At the r²SCAN+D4 level, a 2D slab of InS shows an EA of 4.33 eV. At the r2SCAN level, a 2D slab of ordered Hf0.5Zr0.5S2 (in the unit cell of HfTiS4) shows an EA of 5.36 eV. According to RPBE, a 2D slab of ordered W0.5Mo0.5Te2 (biaxial in-plane strain ε = +0.8%) (remark: doubtful: the k-points may have missed a band edge, or a crossing of bands) has an EA of 3.79 eV. At the HSE06 level, a sheet of SnGeSe2 (+1.2% biaxial strain in its plane) (remark: doubtful) shows an EA of 3.54 eV. At the LAK level, a sheet of BiAs5Se2Te7 shows an EA of 4.38 eV. According to PBEsol, a sheet of WS2 has an EA of 3.78 eV. At the HSE06@PBE level, a sheet of ZrSe2 shows an EA of 5.12 eV. At the vdW-DF-cx level, a 2D slab of GeSb2S4 (biaxial in-plane strain ε = -1%) (remark: doubtful) shows an EA of 5.66 eV. At the PBE level, a 2D slab of SnO shows an EA of 2.36 eV. According to PBE0@PBE, a 2D slab of ordered WS1.5Se0.5 (uniaxially strained by +0.5% along a shortest lattice vector) (remark: doubtful) has an EA of 2.86 eV. According to PBE, a sheet of Bi2As4Se6Te3 has an EA of 4.82 eV. According to LDA, a 2D slab of MoSe2 (biaxial in-plane strain ε = +0.75%) has an EA of 4.30 eV. At the LAK level, a 2D slab of ordered W0.25Mo0.75S0.25Se1.75 (biaxial in-plane strain ε = -2%) (remark: doubtful) shows an EA of 3.85 eV. According to PBE0@PBE, a 2D slab of WMo2S4TeSe (biaxial in-plane strain ε = +3%) (remark: doubtful) has an EA of 3.39 eV. According to PBEsol, a sheet of NaSbSeTe (-1.2% uniaxial strain along a shortest lattice vector) has an EA of 4.32 eV. At the PBE+rVV10L level, a 2D slab of W2MoS6 (uniaxially strained by +1.2% along a shortest lattice vector) shows an EA of 3.99 eV. According to PBE, a 2D slab of PbZnTe2 (biaxial in-plane strain ε = +0.5%) has an EA of 4.40 eV. According to HSE06, a 2D slab of ordered W0.5Mo0.5S2 has an EA of 4.03 eV. At the HSE06@PBE level, a 2D slab of PtO2 (biaxial in-plane strain ε = -0.8%) shows an EA of 4.71 eV. At the LDA level, a 2D slab of SnS2 (biaxial in-plane strain ε = +1.5%) shows an EA of 5.48 eV. At the PBE level, a 2D slab of PtSe2 shows an EA of 4.37 eV. According to PBE, a sheet of Sb6SSe2Te6 (remark: doubtful) has an EA of 4.17 eV. At the MS2 level, a 2D slab of GeSe (biaxial in-plane strain ε = +1.5%) shows an EA of 3.44 eV. According to HSE06, a 2D slab of TiSnTeSSe2 (biaxial in-plane strain ε = +1%) (remark: doubtful: the step to a band edge, which was taken from another method's bands, may not hold here) has an EA of 5.66 eV.